formula; space group; system; method; result
PdCr2Te4; C2/m; on the lattice of PdTi2Te4; DFT-PBEsol; "nearest-neighbor distance averaged over all atoms 2.692 Å; mean Cr-site bond distance (CN = 6) 2.699 Å"
wolframite-type nickel(II) molybdate; -; (001) plane strained biaxially by -3%, remaining dimensions unchanged; DFT-HSE06; "nearest-neighbor distance averaged over all atoms 1.835 Å; minimum distance from Mo to its nearest neighbors 1.762 Å; longest Mo–X distance (X = first-shell neighbor) 2.102 Å"
indium orthovanadate; I41/a, no. 88; in the unit cell of ScVO4; DFT-r2SCAN; "nearest-neighbor distance averaged over all atoms 1.805 Å; mean In-site bond distance (CN = 8) 2.241 Å"
CABB; Fm-3m, no. 225; (111) plane strained biaxially by +3%, remaining dimensions unchanged; DFT-PBEsol; "nearest-neighbor distance averaged over all atoms 3.066 Å; minimum distance from Br to its nearest neighbors 2.828 Å; longest Br–X distance (X = first-shell neighbor) 2.878 Å"